Calculated properties

SiO2 (nitrided) on SiC (4H polytype, polar planes), Si atom (bonded to 2 O at 1.57 to 1.61 Å, 1 H at 1.67 Å and 1 N at 1.68 Å; bonded to the added H; 1.5 Å into the amorphous SiO2 from the interface at the Si face (0001) of 4H-SiC) at an O vacancy with added H (charge +1; 0.8 Å into the amorphous SiO2 from the interface at the Si face (0001) of 4H-SiC) in a stack | PBEsol ΔSCF on HSE06 geometries (remark: atoms' shifts narrowly missed their lab check; one small model of the interface; a lower structure may be missing; the frozen core made Si's shifts 12% too large in test molecules) | core-level Si 2p binding-energy shift (relative to the same atom without the defect) 0.77 eV | initial-state part of the Si 2p shift (relative to the same atom without the defect) 1.20 eV | final-state (screening) part of the Si 2p shift (relative to the same atom without the defect) -0.43 eV
α-quartz SiO2, technetium substitutional on silicon (Tc_Si), M_tot = 1 μ_B at q = +2, M_tot = 2 μ_B at q = +1 | r2SCAN (remark: from an extrapolated curve; such barriers missed their lab check, and real ones can be far lower) | Marcus capture barrier (hole capture at charge +1) 0.21 eV